DFT results

At the PBEsol level, the point defect B(P) in Mg₂PN₃ (Cmc2₁, No. 36) (1-in-6 replacement) (remark: doubtful: the moment doesn't fit the electron count, so bands are partly filled on this k-mesh) shows a net μ_spin per cell of 1.481 μ_B and a maximum local spin moment of 0.321 μ_B.
At the LDA level, a neutral Al vacancy (next to 4 N) in Al5N4As (Cm) (30-atom cell) shows a N(E) within ~0.4 eV of EF of 0.179 states/eV per atom.
According to optB88-vdW, Zr₃TiO₈ (Cm, No. 8) (remark: doubtful: it includes the strain energy of another functional's geometry) has a ΔHf of -3.62 eV atom⁻¹.
According to MS0, the point defect V(Zn)[0] in MgZnAl₄O₈ (R3m, No. 160) (supercell size: 56 atoms, reference: pure elements) (remark: doubtful: it includes the strain energy of another functional's geometry) has an energy of formation of 4.90 eV.